Computed values

When SnGe3Si2N8 [R3m] is calculated with revPBE0+SOC, the calculated band-gap energy is 4.10 eV.
When Cs4Cu4Te3Se [Cm] (-4.5% uniaxial strain along [100], other dimensions held) is calculated with GW (G₀W₀@PBEsol), the calculated band-gap energy is 2.38 eV.
When aluminium sulphide [Cc, No. 9] is calculated with TASK, the calculated band-gap energy is 3.93 eV. Experimentally, Al2S3 (α, P61) has a band gap of 4.1 eV (300 K).
When KLaSrF6 [P3] is calculated with RS-DDH, the calculated band-gap energy is 11.83 eV.
We ran PBEsol+DMFT on Rh2CdLi3 [Cmmm, No. 65] and found that its calculated band-gap energy is 0.00 eV.
We ran HSE12s on Ga2AlNAs2 [I-4m2, No. 119] (2.5 GPa) and found that its calculated band-gap energy is 0.82 eV.
We ran HSEsol+SOC on B19 MoIr [Pmma] (+2% biaxial strain in the (001) plane, other dimensions held) and found that its calculated band-gap energy is 0.00 eV. Experimentally, unstrained MoIr (Pmma) has a band gap of 0 eV (a metal, no gap).
We ran SCAN0 on calcium metavanadate [C2/m, No. 12] and found that its calculated band-gap energy is 5.46 eV.
We ran HSE06 on ordered TiS0.25Te1.75 [P3m1, No. 156] (at the lattice parameters of Mo4STe7) and found that its calculated band-gap energy is 0.00 eV.
We ran HSE06+D3(BJ) on TaWS3Te [P3m1, No. 156] (+1% [1-100] uniaxial strain) and found that its calculated band-gap energy is 0.00 eV.
When RuIn3 [P4_2/mnm, No. 136] is calculated with HSE06, the calculated band-gap energy is 0.59 eV.
When Pb4HgSe2Te3 [R3m, No. 160] is calculated with HISS, the calculated band-gap energy is 1.10 eV.
When stannite Cu2HgSiTe4 [I-42m, No. 121] (under uniaxial strain of +1.6% in the [100] direction, other dimensions fixed) is calculated with HSE06, the calculated band-gap energy is 0.75 eV.
When CoO2 [R-3m] is calculated with PBEsol+DMFT, the calculated band-gap energy is 0.00 eV.
We ran HSE06 on GeSeH2 [Cm, No. 8] and found that its calculated band-gap energy is 2.79 eV.
When downeyite (selenium(IV) oxide) (+2.25% [110]/[001] shear strain) is calculated with r²SCAN, the calculated band-gap energy is 4.05 eV.